InAl5AsSb5 in P3m1, 6 GPa by PBEsol => frequency of the lowest Γ-point optical mode (negative values denote imaginary frequencies) 26.29 1/cm
SbTeS in C2/m by PBEsol (remark: doubtful) => εs 56.1
Ca2Ti2SnSiO10 in C2, +2.25% biaxial strain in the (010) plane by r2SCAN => strain energy Es 7.417 meV atom⁻¹, average in-plane stress (σxx + σyy)/2 (tensile > 0) 4.109 GPa
CdHg4SSe4 in Imm2 by PET-OMAD-S (machine-learned potential) (remark: without LO-TO splitting) => ω_max(Γ) 230 1/cm
In6P3NSb2 in P3m1 by PBEsol (remark: without LO-TO splitting) => ω_max(Γ) 508 1/cm
TiIr4Al5 in P4/mmm by PBEsol => V/N 13.9 Å³ per atom
Ti5WZn2 in I4/mmm by HSE06 => average DOS within approximately ±0.2 eV of the Fermi level 0.782 states/eV per atom
VTi2SiC4 in P3m1, lattice fixed to that of WTi2SiC4 by r2SCAN => mean distance to the closest neighbouring atom 1.963 Å, mean V-site bond distance (CN = 4) 1.981 Å
Hf5VPd4 in Cmmm by PBEsol => V/N 17.8 Å³ per atom
TaZnAl2 in I-4m2 by r2SCAN => V/N 15.5 Å³ per atom
In2Ga2PSb3 in Cm, 1.5 GPa by r2SCAN+D3(BJ) => V/N 28.3 Å³ per atom
YScPdZn in Amm2 by optB88-vdW => average DOS within approximately ±0.2 eV of the Fermi level 0.917 states/eV per atom, mean Fermi speed 2.829 10⁵ m/s